First-principles data

orthorhombic Ca3 Ge5 Zn6 (No. 59)
functional: r2SCAN
Ca 3d projected DOS at the Fermi level (states/eV per Ca atom): 0.23
Zn 3d projected DOS at the Fermi level (states/eV per Zn atom): 0.011
Ge 4s projected DOS at the Fermi level (states/eV per Ge atom): 0.019
Ge 4p projected DOS at the Fermi level (states/eV per Ge atom): 0.32